First-principles data

DD-PBE0 predicts that hydrogen interstitial in melt-quenched amorphous InGaZnO4 (3 K/ps) (168-atom sample no. 2, Fermi level at the conduction band minimum, against ½H2) (remark: a learned potential made the glass; the activation energy is too high, to judge by measurements) has an E_form,min + E_mig (long-range), charge +1 of 0.77 eV. r2SCAN gives interstitial H in amorphous In2O3 (in cells of 150 atoms) (mean over samples, Fermi level at the conduction band minimum, against ½H2) (remark: a learned potential made the glass; the activation energy is too high, to judge by measurements on In-Ga-Zn oxides) an E_form,min + E_mig (long-range), charge +1 of -0.46 eV. r2SCAN predicts that interstitial hydrogen in amorphous indium hafnium oxide (In:Hf = 5:1) (155-atom sample no. 6, Fermi level at the conduction band minimum, against ½H2) (remark: a learned potential made the glass; the activation energy is too high, to judge by measurements on In-Ga-Zn oxides) has an E_form,min + E_mig (long-range), charge +1 of 0.16 eV.